First-principles data

pristine (-111) facet of m-ZrO2, Cl atom (bonded to Zr of the surface) of reacted Si2Cl6 (split into Cl4Si2 (on O and Zr) and 2 × Cl (on Zr)), coverage 0.75 per nm²; r²SCAN+rVV10 (remark: other products may be lower); adsorbate–substrate bond distance d(Cl–Zr): 2.54 Å; height relative to the topmost heavy atom of the surface before adsorption: 0.9 Å